When a Ga atom (bonded to 4 O; 2.45 Å from the defect) at interstitial H (charge -1; as a hydroxyl; nearest metals Zn at 2.3 Å, Ga at 2.5 Å, In at 2.5 Å, Zn at 2.7 Å and Ga at 2.8 Å) in amorphous In-Ga-Zn-O (In:Ga:Zn = 4:1:1) is calculated with r2SCAN (remark: not checked against measurements; a learned potential made the glass; it may ionize in a larger cell; metals trap two of the electrons, and in HSE06 such forms are almost never as stable as charge +1; without the cell's charged background, about 0.2 eV higher per unit of positive charge; with the core hole its sign may differ), the initial-state Ga 1s core-level binding energy shift relative to the Ga average in the defect-free film is 0.06 eV and the Ga 1s binding energy shift in the initial-state approximation, relative to the same atom without the defect is 0.11 eV.
We ran transition-state theory on r2SCAN+rVV10 on dichlorobis(cyclopentadienyl)hafnium adsorbed on a full inhibitor layer of butanethiol (bound by BuSH → C4H9S* + ½ H2; 5.7 per nm²), less one molecule per cell, on bare Ru(0001) (1.57 nm² cell) (remark: not checked against measurements; with estimated vibrations) and found that its activation energy of non-dissociative desorption at 250 °C (Arrhenius) is 0.50 eV, its log10(ν_des / s⁻¹) for desorption of the intact molecule at 250 °C is 17.6, its lg(k_des/s⁻¹), molecular desorption, T = 150 °C is 11.7 and its lg(k_des/s⁻¹), molecular desorption, T = 250 °C is 12.9.
When the complex formed by a nitrogen dopant on an oxygen site and a carbon dopant on an oxygen site in alpha-Al2O3 (charge -1, C1 symmetry, local vibrational mode: the only one) is calculated with HSE06 at r2SCAN's lattice (remark: its lab check passed, but had no case like this), the ν_harm is 994 1/cm.
When the gas-phase dissociative electron attachment e⁻ + CF2BrCF2Br → CF2BrCF2⁻ (as loosely held pieces) + Br (parent molecule: 1,2-dibromotetrafluoroethane) is calculated with CCSD(T)//ωB97X-D3(BJ) (remark: not checked against measurements), the thermochemical threshold at 0 K is 0.02 eV.
We ran a collision-limit estimate on PBE0-D3(BJ) on the gas-phase reaction [Ag(NEtMe)]2 → 2 Ag(NEtMe) (remark: not checked against measurements) and found that its log10 of an upper bound on the high-pressure rate constant in s⁻¹ at 200 °C is -1.1, its log10 of an upper bound on the high-pressure rate constant in s⁻¹ at 300 °C is 2.6 and its log10 of an upper bound on the high-pressure rate constant in s⁻¹ at 400 °C is 5.3.
We ran RPBE//rev-vdW-DF2 on cyclo[CCHCHCHCH]/tetragonal MoSi2(112) (Si-terminated) (remark: the same calculation in rev-vdW-DF2 missed its lab check) and found that its formation energy (reference species: CH4(g), H2(g)) is 6.90 eV.
We ran transition-state theory on ωB97M-V//r2SCAN+rVV10 on H2 adsorbed on amorphous SiO2 with 4.1 OH per nm², carrying the product of O-H* + Ru(PhEt)(Et-chd) → O-Ru(PhEt)(Et-chd·H)* (1.45 nm² cell, gas at 10 Pa) (remark: not checked against measurements; one patch of a glass that a learned potential made; the precursor's own reaction is doubtful; the slab has a lower form) and found that its log₁₀ of the equilibrium fractional surface coverage of the undissociated molecule at 250 °C, reactions excluded is -7.9.
When the aqueous conversion of [WO3(H3SiO4)]⁻ (tetrahedral, singlet, ligand bound by 1 O, protonated at O ×3) to [WO2(H3SiO4)(OH)2(H2O)]⁻ (octahedral, singlet, ligand bound by 1 O, protonated at O ×3) (balanced by liquid water; ligand, in any protonation state: silicate) is calculated with r2SCAN-D4/SMD//B3LYP-D4 with no outer waters (remark: not checked against measurements), the standard Gibbs free energy change at 25 °C is 16.2 kJ mol⁻¹.
When the reaction cyclo[C(CH3)CH2CH2CHCH]* → MeCpH* + H* on Rh(211) (MeCpH: 1-methylcyclopentadiene) is calculated with harmonic transition-state theory on RPBE//rev-vdW-DF2, the base-10 logarithm of the forward reaction rate constant in s⁻¹ at 200 °C is 9.9, the base-10 logarithm of the forward reaction rate constant in s⁻¹ at 300 °C is 10.4, the base-10 logarithm of the forward reaction rate constant in s⁻¹ at 400 °C is 10.7 and the log10 of the site-normalized backward rate constant in s⁻¹ at unit coverages, 300 °C is 6.8.
When the complex formed by a fluorine interstitial and a germanium dopant on an indium site in bixbyite In2O3 [No. 206] (charge +1, spin 1/2, on the In site with 6 O at a mean 2.18 Å, about C1 symmetry, nucleus: Ge with 6 O at 1.86 to 2.00 Å, part of the defect, 1.89 Å from the atom with the most spin) is calculated with PBEsol on HSE06 geometries (remark: a lower, rearranged state exists), the germanium-73 quadrupole coupling constant (QCC) is 20.2 MHz and the Voronoi spin population of the atom is -0.008 electrons.
We ran optB88-vdW//r2SCAN+rVV10 on the reaction aniline → C6H6N* + H* (by C-H scission) on bare WC(0001), ending in W (supercell area of 0.88 nm²) (remark: not checked against measurements) and found that its reaction energy from the separated reactants to the adsorbed products, with the surface annealed is -2.88 eV.
When rock salt AlN with Hf on 18.8% of the cation sites and compensating vacancies on 6.25% of the cation sites (stress-free, one quasi-random Al36Hf9N48 cell) is calculated with LDA (remark: the same calculation in HSE06 missed its lab check), the calculated E_gap (counting any defect levels) is 1.74 eV.
When monoclinic P21/c ZrO2 (polar-phase (001) in-plane lattice, ε∥ = +2%, this phase in its lowest-energy epitaxial orientation) is calculated with r2SCAN (remark: not checked against measurements), the energy above the polar Pca2_1 film is -81.5 meV per formula unit.
We ran r2SCAN + T-matrix and Boltzmann transport on a beryllium dopant on an aluminum site in zinc-blende AlP (defect charge -1, concentration 1e20 cm⁻³, carrier-phonon scattering not included) (remark: this method missed its lab check on dopants that give free carriers; the defect's scattering is probably a little low) and found that its kL (T = 200 K) is 134 W/m·K, its kL (T = 400 K) is 60.3 W/m·K and its kL (T = 600 K) is 38.7 W/m·K.
When gaseous BF2I (name: difluoroiodoborane) is calculated with r2SCAN-D4//ωB97X-D3(BJ), the adiabatic IE is 10.13 eV.
We ran r2SCAN+rVV10 on the etch step (*Ge)2SiCl2 → the surface without it + SiCl2(g) (SiCl2 leaving; once the site has reacted with 1 Cl2; Ge in place of three of the site's Si neighbours) on Si(100) 2×1 with both atoms of every dimer bearing one Cl (cell area 1.18 nm²) (remark: includes the strain of a crowded layer; the saddle may be that of another motion) and found that its ZPVE correction to the reaction barrier is -0.06 eV.
When the reaction O-H* + Hf(NMe2)4 → O-Hf(NMe2)3* + HNMe2 (first ligand exchange) on Si0.5Ge0.5(100), with OH on each dimer's Si and H on its Ge, on alternate sides of the row (surface supercell of 1.22 nm²) is calculated with rev-vdW-DF2//r2SCAN+rVV10 (remark: not checked against measurements; one random arrangement of the alloy), the reaction energy from separated reactants to separated products is -1.42 eV, the ΔE_rxn from the separated reactants to the adsorbed products, prior to desorption is -2.24 eV and the energy required to desorb the gaseous product is 0.81 eV.
When a neutral Fe atom interacting with a neutral La atom in vacuum (lowest electronic state located, positive if the negative end points away from La) is calculated with scalar-relativistic r2SCAN, the electric dipole moment at an internuclear distance of 0.3 Å is 1.36 D, the electric dipole moment at an internuclear distance of 0.35 Å is 1.04 D, the electric dipole moment at an internuclear distance of 0.4 Å is -0.01 D, the electric dipole moment at an internuclear distance of 0.45 Å is 0.04 D, the electric dipole moment at an internuclear distance of 0.5 Å is 0.47 D and the electric dipole moment at an internuclear distance of 0.6 Å is 0.67 D.
We ran HSE06 on a vanadium dopant on a beryllium site in wurtzite BeO (remark: less sure for a partly filled d or f shell; the host's gap may be too narrow; this method missed its lab check) and found that its charge-state transition level (0/-) referenced to the VBM is 7.44 eV, its charge-state transition level (0/-) under the CBM is 2.12 eV, its charge-state transition level (-/2-) referenced to the VBM is 8.87 eV, its charge-state transition level (-/2-) under the CBM is 0.69 eV, its charge-state transition level (2-/3-) referenced to the VBM is 9.15 eV and its charge-state transition level (2-/3-) under the CBM is 0.41 eV.
We ran transition-state theory with Eckart tunneling on PBE0-D3(BJ)//ωB97X-D3(BJ) on the gas-phase ligand exchange Ti(N(CH3)2)3Cp + AlH3 → TiH(N(CH3)2)2Cp + AlH2(N(CH3)2) (remark: not checked against measurements; in ωB97M-V at 300 °C it's limited by collisions, so only an upper bound; part of the path wasn't followed, so the barrier may be higher; overstated, as the saddle lies below the reactants) and found that its log10 of the bimolecular rate constant in cm³/(molecule·s) at 100 °C (high-pressure limit) is -9.4, its log10 of the bimolecular rate constant in cm³/(molecule·s) at 200 °C (high-pressure limit) is -9.3, its log10 of the bimolecular rate constant in cm³/(molecule·s) at 300 °C (high-pressure limit) is -9.3 and its log10 of the bimolecular rate constant in cm³/(molecule·s) at 400 °C (high-pressure limit) is -9.3.
When gaseous Sn(OMe)4 (name: tetramethoxotin) is calculated with r2SCAN-D4//ωB97X-D3(BJ) (remark: not checked against measurements), the vertical IE is 9.07 eV, the adiabatic IE is 8.96 eV, the adiabatic electron affinity EA_ad is 1.36 eV and the anion vertical electron detachment energy (VEDE) is 2.44 eV.
We ran HSE06 on r2SCAN geometries on an In atom (neighbours O at 2.05, 2.07, 2.09 and 2.10 Å; nearest metal Ga at 3.17 Å; 4.37 Å from the defect) at an O vacancy (charge +1; the missing O was bonded to 1 In and 2 Ga; nearest metals In at 1.7 Å, Ga at 1.8 Å, Ga at 2.3 Å, Ga at 3.2 Å and Ga at 3.6 Å) in low-density amorphous structure of InGaZnO4 at 4.75 grams per cubic centimetre (remark: not checked against measurements; a learned potential made the glass; this method's Ga and In couplings were 30 to 70% too small in two measured radicals; the isotropic part lacks core polarization; this form is never the stable one in HSE06) and found that its isotropic hyperfine constant A_iso of ¹¹⁵In is 61.4 MHz, its smallest-magnitude principal value of the ¹¹⁵In hyperfine tensor is 59.2 MHz, its principal value of A(¹¹⁵In) with the second-largest magnitude is 59.3 MHz and its ¹¹⁵In hyperfine coupling tensor principal component (largest in magnitude) is 65.6 MHz.
We ran r2SCAN-D4//ωB97X-D3(BJ) on WF2Cl⁻ formation by electron attachment to gas-phase WF3Cl with loss of a neutral fluorine atom (remark: not checked against measurements; a ground state's spin is unsure) and found that its thermochemical threshold at 0 K is 4.12 eV.
When an In atom (bonded to 5 O; to 6 O without the defect; 2.49 Å from the defect) at an O vacancy (charge +2; the missing O was bonded to 4 In; nearest metals In at 2.3 Å, In at 2.4 Å, In at 2.5 Å, In at 2.6 Å and In at 3.6 Å) in amorphous In-Ga-Zn-O (In:Ga:Zn = 3:1:1) is calculated with LAK on r2SCAN geometries (remark: such values missed their lab check, which had only other elements; a learned potential made the glass), the indium-115 quadrupolar coupling C_Q is 233 MHz.